| crystal | space group | case | theory | result |
|---|---|---|---|---|
| Sr3(AsO4)2 | R-3m | - | diffusion Monte Carlo on cohesion (with LDA's fixed nodes) | atomisation energy per atom calculated with diffusion QMC 5.14 eV per atom |
| BiO4Ru | Pbcn, no. 60 | - | hybrid DFT (HSE06) | computed smallest valence-to-conduction band separation at the same k-point 1.46 eV |
| GaMgN3Zn2 | R3m, no. 160 | - | DFT (r2SCAN) | formation enthalpy -0.41 eV per atom |
| AuInGa2O6 | P2/m | - | DFT (r2SCAN) | formation enthalpy -1.47 eV per atom |
| O6Sc3Y(10-3) surface | P2_1/m, no. 11 | - | DFT (r2SCAN) | surface energy per unit area 1.45 J/m^2 |
| KSrLaTi2ReO9 | P3m1 | - | r2SCAN+U | largest atom-resolved magnetic moment 1.15 Bohr magnetons; μ_0M_s 0.00 T; energy of the lowest non-ferromagnetic order relative to the ferromagnetic state -146 meV per magnetic atom |
| H2MnNb2 | P-3, no. 147 | - | r2SCAN+rVV10 | volume per atom 11.5 Å^3/atom |
| Cu2MoO5 | C2/m, no. 12 | - | r2SCAN+U | formation enthalpy -1.35 eV per atom |
| As2BaIn2Sn2 | R-3m, no. 166 | start: HSE06 | G₀W₀@HSE06 with spin-orbit coupling | G₀W₀ margin of the topological class 0.00 eV; E_inv (G0W0, negative for inverted bands) -0.35 eV; lasting inversion energy E_inv at the G_0W_0 level 0.00 eV |
| Ca2CdO3 | I4/mmm | - | r2SCAN+rVV10 | volume per atom 13.3 Å^3/atom |
| Mg5Mo2O8 | P-3, no. 147 | - | r2SCAN+U | volume per atom 10.2 Å^3/atom |
| BiCdNa | Pnma, no. 62 | - | r2SCAN+rVV10 | modulus of rigidity 13 GPa; E 34 GPa |